DFT results

formula  symmetry  case  method  remark  result
orthorhombic Ru2Ni3Si5 (ruthenium nickel silicide)  Cmmm  -  MACE-MPA-0 (machine-learned potential)  -  E_f -0.4 eV atom⁻¹
Pt9AuCu2  P4/mmm  -  r2SCAN+SOC  -  DOS near E_F (about ±0.4 eV) 0.857 states/eV per atom
BiF2Cl  -  (001)-oriented slab, about 14 Å thick, orientation given in the ordered crystal's axes, with hydrogen in place of the outermost fluorine  LDA  -  ionisation energy 6.0 eV
tetragonal BaMgLaRuO6  I-4  -  LDA  not the ground state  maximum atom-resolved spin moment 0.000 Bohr magnetons
hexagonal Sr3AuIn3Ge2 (strontium gold indium germanide)  P-62m  (10-10)-oriented surface, 19.6 Å thick  PBEsol  -  DOS near E_F (about ±0.2 eV) 0.348 states/eV per atom
ilmenite-type magnesium metagermanate  -  Te_Mg, 1-in-8 replacement  HSE06  -  substitution energy E_sub 9.4 eV
hexagonal InCuGa2O4 (indium copper gallium oxide)  P-6m2  (11-20)-oriented surface, 6.0 Å thick  HSE06  doubtful: the cells may differ in a second way, such as a distortion that only some of them made, so their differences needn't come from the stated change  electron affinity 4.8 eV
YSi2  -  (110) film, about 8 Å thick  r2SCAN  -  DOS near E_F (about ±0.2 eV) 0.413 states/eV per atom
rhombohedral Sc4Rh2CoPd intermetallic  R-3m  (10-10)-oriented surface, 5.2 Å thick  r2SCAN  -  surface energy γ 1.7 J m-2
tetragonal Ba2SrGa intermetallic  P4/mmm  -  PBEsol  -  DOS near E_F (about ±0.4 eV) 1.042 states/eV per atom
Hf4ZrS5Se5  Cm  sheet, 1 layer  rVV10  -  cleaving energy 0.4 J m-2
rhombohedral Ga3Al5As6Sb2  R3m  -  r2SCAN+SOC  -  calculated HOMO-LUMO gap 0.136 eV
HfSeH2  R-3m  sheet, 1 layer  TASK  -  ionisation energy 5.9 eV
triclinic CaGe2O5  -  Nb_Ca, 16.7% Nb doping  r2SCAN  -  lattice parameter a 5.441 angstrom; b 5.530 angstrom; unit-cell edge length c 6.942 angstrom; lattice volume change on a per-atom basis 1.059 %
Ti5Cu  Cmmm  -  PBEsol  -  DOS near E_F (about ±0.2 eV) 1.485 states/eV per atom; G_VRH 32.11 GPa; Hill-averaged Young's modulus 88.56 GPa; isotropic Poisson ratio (VRH) 0.379; longitudinal wave velocity of the polycrystalline aggregate 5.545 km/s; aggregate shear-wave velocity V_S 2.448 km/s
tetragonal Ti2In intermetallic  I4/mmm  -  mBEEF  -  DOS near E_F (about ±0.4 eV) 0.827 states/eV per atom
trigonal CsGaBiH (cesium gallium bismuth hydride)  P3m1  (11-20)-oriented surface, 11.3 Å thick  HISS  -  ionisation energy 4.1 eV
monoclinic BaScAuTe3 (barium scandium gold telluride)  P2_1/m  -  r2SCAN  -  E_f -1.3 eV atom⁻¹
Li2CrO2F  P-3m1  neutral O interstitial, 24-atom cell  DD-r2SCANH  not the ground state  calculated largest energy gap near the Fermi level 5.685 eV; calculated HOMO-LUMO gap 5.685 eV; total magnetization of the cell 12 Bohr magnetons; maximum atom-resolved spin moment 2.892 Bohr magnetons
rhombohedral dibismuth tritelluride (Bi2Te3)  R3m  nanosheet, 1L  r2SCAN+D4  -  cleaving energy 0.2 J m-2
tetragonal YScRhPt intermetallic  P4mm  V_Pt[0], 32-atom supercell, elemental reference states  optB86b-vdW  doubtful: it includes the strain energy of another functional's geometry  defect formation energy 2.3 eV
orthorhombic Rb2LiVS4 (rubidium lithium vanadium sulfide)  Fddd  (010)-oriented surface, 13.0 Å thick  PBEsol  -  ionisation energy 5.1 eV
rhombohedral Ag5Al3 intermetallic  R3m  (11-20)-oriented surface, 4.4 Å thick  r2SCAN  doubtful: the cells may differ in a second way, such as a distortion that only some of them made, so their differences needn't come from the stated change  ⟨d_NN⟩ 2.629 angstrom; extent of the slab's atomic coordinates along the surface normal 2.875 angstrom; separation of the closest pair of atoms 2.587 angstrom
monoclinic WPO5  C2/c  N_O (site 3 of 3), 1-in-20 replacement  r2SCAN  -  DOS near E_F (about ±0.4 eV) 0.357 states/eV per atom
tetragonal dilithium oxide (Li2O)  P4_2/mnm  (100)-oriented surface, 10.7 Å thick  PBEsol  -  surface energy γ 0.9 J m-2
Sr3Ag9Zn2  Immm  Ca substituting for Sr (16-fold site), 16.7% Ca  r2SCAN  -  DOS near E_F (about ±0.4 eV) 0.362 states/eV per atom
orthorhombic Ag2CuAl2 intermetallic  Imm2  (010)-oriented surface, 5.6 Å thick  LDA  doubtful: it includes the strain energy of another functional's geometry  surface energy γ 1.5 J m-2
monoclinic SrCa2Zn5Ga4 intermetallic  C2  -  SG4  -  DOS near E_F (about ±0.4 eV) 0.365 states/eV per atom; formation energy referenced to the R-3m phases of SrCa2Zn9 and SrCa2Ga9 -38.80 meV per atom
Mo4S5Te3  Pm  Se substituting for Te (site 1 of 3), 1 in 6  GW (G0W0 from r2SCAN)  -  calculated largest energy gap near the Fermi level 1.079 eV; calculated HOMO-LUMO gap 1.079 eV
trigonal SrMgCu2Zn2 intermetallic  P-3m1  (11-20)-oriented surface, 6.4 Å thick  PBEsol  -  calculated E_g 0.0 eV
tetragonal Fe2Pt intermetallic  I4_1/amd  (001)-oriented surface, 16.9 Å thick  PBEsol  -  ⟨d_NN⟩ 2.561 angstrom; extent of the slab's atomic coordinates along the surface normal 14.92 angstrom; separation of the closest pair of atoms 2.487 angstrom
monoclinic CrCo4Rh4 intermetallic  Cm  -  PBEsol  doubtful  net spin moment 0.6 μB/atom